DFT results

compound & symmetry & theory & result \\
\hline
Y₂CoNi₃Si₄ & P4̄m2 & r2SCAN meta-GGA & states at the Fermi level per eV per atom of its element (Y 4d) 0.57; states at the Fermi level per eV per atom of its element (Co 3d) 0.68; states at the Fermi level per eV per atom of its element (Ni 3d) 0.35; states at the Fermi level per eV per atom of its element (Si 3p) 0.27 \\
La₂TcPt₃Si₄ & P4̄m2 & r2SCAN meta-GGA & states at the Fermi level per eV per atom of its element (La 5d) 0.46; states at the Fermi level per eV per atom of its element (La 4f) 0.054; states at the Fermi level per eV per atom of its element (Tc 4d) 0.69; states at the Fermi level per eV per atom of its element (Pt 5d) 0.12; states at the Fermi level per eV per atom of its element (Si 3p) 0.22 \\
Ba₂Zn₄InSn₃ & P4̄m2 & r2SCAN meta-GGA & states at the Fermi level per eV per atom of its element (Ba 5d) 0.29; states at the Fermi level per eV per atom of its element (Zn 3d) 0.009; states at the Fermi level per eV per atom of its element (In 5s) 0.083; states at the Fermi level per eV per atom of its element (In 5p) 0.40; states at the Fermi level per eV per atom of its element (Sn 5s) 0.026; states at the Fermi level per eV per atom of its element (Sn 5p) 0.36 \\
Mg₂IrAu & I4/mmm & r2SCAN meta-GGA & states at the Fermi level per eV per atom of its element (Ir 5d) 0.32; states at the Fermi level per eV per atom of its element (Au 5d) 0.037 \\
HfZrCSe & P3̄m1 & r2SCAN meta-GGA & states at the Fermi level per eV per atom of its element (Hf 5d) 0.25; states at the Fermi level per eV per atom of its element (Zr 4d) 0.35; states at the Fermi level per eV per atom of its element (C 2p) 0.028; states at the Fermi level per eV per atom of its element (Se 4p) 0.023 \\
PdCu₆Zn₂ & C2/m & r2SCAN meta-GGA & states at the Fermi level per eV per atom of its element (Pd 4d) 0.20; states at the Fermi level per eV per atom of its element (Cu 3d) 0.092; states at the Fermi level per eV per atom of its element (Zn 3d) 0.008 \\
Tl₂AgCuBr₆ & P2₁/c & r2SCAN+U+rVV10 & states at the Fermi level per eV per atom of its element (Tl 6s) 0.006; states at the Fermi level per eV per atom of its element (Tl 6p) 0.004; states at the Fermi level per eV per atom of its element (Ag 4d) 0.26; states at the Fermi level per eV per atom of its element (Cu 3d) 0.30; states at the Fermi level per eV per atom of its element (Br 4p) 0.24 \\
VIr5 & Cmmm & r2SCAN meta-GGA & states at the Fermi level per eV per atom of its element (V 3d) 0.43; states at the Fermi level per eV per atom of its element (Ir 5d) 0.55 \\
CaCoIrP2 & I-4m2 & r2SCAN meta-GGA & states at the Fermi level per eV per atom of its element (Ca 3d) 0.24; states at the Fermi level per eV per atom of its element (Co 3d) 0.52; states at the Fermi level per eV per atom of its element (Ir 5d) 0.31; states at the Fermi level per eV per atom of its element (P 3p) 0.18 \\
SrAg₂In₂ & I4/mmm & r2SCAN meta-GGA & states at the Fermi level per eV per atom of its element (Sr 4d) 0.54; states at the Fermi level per eV per atom of its element (Ag 4d) 0.055; states at the Fermi level per eV per atom of its element (In 5s) 0.062; states at the Fermi level per eV per atom of its element (In 5p) 0.59 \\
Y₃RhPt₂GaSn₂ & Amm2 & r2SCAN meta-GGA & states at the Fermi level per eV per atom of its element (Y 4d) 0.54; states at the Fermi level per eV per atom of its element (Rh 4d) 0.37; states at the Fermi level per eV per atom of its element (Pt 5d) 0.16; states at the Fermi level per eV per atom of its element (Ga 4s) 0.017; states at the Fermi level per eV per atom of its element (Ga 4p) 0.46; states at the Fermi level per eV per atom of its element (Sn 5s) 0.015 \\
EuCuIn4 & Cmcm & r2SCAN meta-GGA & states at the Fermi level per eV per atom of its element (Eu 5d) 0.38; states at the Fermi level per eV per atom of its element (Eu 4f) 0.34; states at the Fermi level per eV per atom of its element (Cu 3d) 0.070; states at the Fermi level per eV per atom of its element (In 5s) 0.078; states at the Fermi level per eV per atom of its element (In 5p) 0.22 \\
La₆SbO₁₂ & R3̄ & r2SCAN meta-GGA & states at the Fermi level per eV per atom of its element (La 5d) 0.038; states at the Fermi level per eV per atom of its element (La 4f) 0.085; states at the Fermi level per eV per atom of its element (Sb 5s) 0.00; states at the Fermi level per eV per atom of its element (Sb 5p) 0.002; states at the Fermi level per eV per atom of its element (O 2p) 0.81 \\
Mg₃Cu₂Zn & P4/mmm & r2SCAN meta-GGA & states at the Fermi level per eV per atom of its element (Cu 3d) 0.053; states at the Fermi level per eV per atom of its element (Zn 3d) 0.004 \\
Ti₅MoGa₃ & P6₃/mcm & r2SCAN meta-GGA & states at the Fermi level per eV per atom of its element (Ti 3d) 0.88; states at the Fermi level per eV per atom of its element (Mo 4d) 0.51; states at the Fermi level per eV per atom of its element (Ga 4s) 0.015; states at the Fermi level per eV per atom of its element (Ga 4p) 0.13 \\
InCrTe2 & R-3m & r2SCAN+rVV10 & states at the Fermi level per eV per atom of its element (In 5s) 0.11; states at the Fermi level per eV per atom of its element (In 5p) 0.31; states at the Fermi level per eV per atom of its element (Cr 3d) 1.08; states at the Fermi level per eV per atom of its element (Te 5s) 0.093; states at the Fermi level per eV per atom of its element (Te 5p) 0.34 \\
La₄Ru₂Zn & R3̄m & r2SCAN meta-GGA & states at the Fermi level per eV per atom of its element (La 5d) 0.82; states at the Fermi level per eV per atom of its element (La 4f) 0.069; states at the Fermi level per eV per atom of its element (Ru 4d) 0.32; states at the Fermi level per eV per atom of its element (Zn 3d) 0.008 \\
Hf₃Ti₃GaSb₂ & P6̄2m & r2SCAN meta-GGA & states at the Fermi level per eV per atom of its element (Hf 5d) 0.37; states at the Fermi level per eV per atom of its element (Ti 3d) 0.38; states at the Fermi level per eV per atom of its element (Ga 4s) 0.003; states at the Fermi level per eV per atom of its element (Ga 4p) 0.036; states at the Fermi level per eV per atom of its element (Sb 5s) 0.002; states at the Fermi level per eV per atom of its element (Sb 5p) 0.034 \\
Zr₅AgGe₃ & P6₃/mcm & r2SCAN meta-GGA & states at the Fermi level per eV per atom of its element (Zr 4d) 0.57; states at the Fermi level per eV per atom of its element (Ag 4d) 0.026; states at the Fermi level per eV per atom of its element (Ge 4s) 0.013; states at the Fermi level per eV per atom of its element (Ge 4p) 0.089 \\
Y₄NiPd₃ & Pm & r2SCAN meta-GGA & states at the Fermi level per eV per atom of its element (Y 4d) 0.87; states at the Fermi level per eV per atom of its element (Ni 3d) 0.30; states at the Fermi level per eV per atom of its element (Pd 4d) 0.10 \\
Y₅Ag₂Si₂ & Cmce & r2SCAN meta-GGA & states at the Fermi level per eV per atom of its element (Y 4d) 0.92; states at the Fermi level per eV per atom of its element (Ag 4d) 0.043; states at the Fermi level per eV per atom of its element (Si 3p) 0.28 \\
Au₂Sn₃ & C2/m & r2SCAN meta-GGA & states at the Fermi level per eV per atom of its element (Au 5d) 0.089; states at the Fermi level per eV per atom of its element (Sn 5s) 0.087; states at the Fermi level per eV per atom of its element (Sn 5p) 0.42 \\
ZnIn₂Ga₂ & P4/mbm & r2SCAN meta-GGA & states at the Fermi level per eV per atom of its element (Zn 3d) 0.013; states at the Fermi level per eV per atom of its element (In 5s) 0.16; states at the Fermi level per eV per atom of its element (In 5p) 0.31; states at the Fermi level per eV per atom of its element (Ga 4s) 0.11; states at the Fermi level per eV per atom of its element (Ga 4p) 0.34 \\
BaSrZn₂ & P4/mmm & r2SCAN meta-GGA & states at the Fermi level per eV per atom of its element (Ba 5d) 0.93; states at the Fermi level per eV per atom of its element (Sr 4d) 0.73; states at the Fermi level per eV per atom of its element (Zn 3d) 0.005 \\
LiPtIn₂ & Fm3̄m & r2SCAN meta-GGA & states at the Fermi level per eV per atom of its element (Pt 5d) 0.15; states at the Fermi level per eV per atom of its element (In 5s) 0.058; states at the Fermi level per eV per atom of its element (In 5p) 0.28 \\
Ba₄AgAuO & Cmcm & r2SCAN meta-GGA & states at the Fermi level per eV per atom of its element (Ba 5d) 0.80; states at the Fermi level per eV per atom of its element (Ag 4d) 0.024; states at the Fermi level per eV per atom of its element (Au 5d) 0.037; states at the Fermi level per eV per atom of its element (O 2p) 0.022 \\
BaRhSn & P2₁3 & r2SCAN meta-GGA & states at the Fermi level per eV per atom of its element (Ba 5d) 0.55; states at the Fermi level per eV per atom of its element (Rh 4d) 0.70; states at the Fermi level per eV per atom of its element (Sn 5s) 0.065; states at the Fermi level per eV per atom of its element (Sn 5p) 0.83 \\
La₂Ni₁₆Al & R3m & r2SCAN meta-GGA & states at the Fermi level per eV per atom of its element (La 5d) 0.29; states at the Fermi level per eV per atom of its element (La 4f) 0.044; states at the Fermi level per eV per atom of its element (Ni 3d) 0.99; states at the Fermi level per eV per atom of its element (Al 3p) 0.22 \\
Y₂RhAl₃ & R3̄m & r2SCAN meta-GGA & states at the Fermi level per eV per atom of its element (Y 4d) 0.74; states at the Fermi level per eV per atom of its element (Rh 4d) 0.50; states at the Fermi level per eV per atom of its element (Al 3p) 0.27 \\
ZrRhCu & Imm2 & r2SCAN meta-GGA & states at the Fermi level per eV per atom of its element (Zr 4d) 0.48; states at the Fermi level per eV per atom of its element (Rh 4d) 0.35; states at the Fermi level per eV per atom of its element (Cu 3d) 0.031 \\
ZrNi₄In & F4̄3m & r2SCAN meta-GGA & states at the Fermi level per eV per atom of its element (Zr 4d) 0.51; states at the Fermi level per eV per atom of its element (Ni 3d) 0.76; states at the Fermi level per eV per atom of its element (In 5s) 0.027; states at the Fermi level per eV per atom of its element (In 5p) 0.58 \\
Y₂RhSb & P2₁/m & r2SCAN meta-GGA & states at the Fermi level per eV per atom of its element (Y 4d) 0.15; states at the Fermi level per eV per atom of its element (Rh 4d) 0.16; states at the Fermi level per eV per atom of its element (Sb 5s) 0.007; states at the Fermi level per eV per atom of its element (Sb 5p) 0.24 \\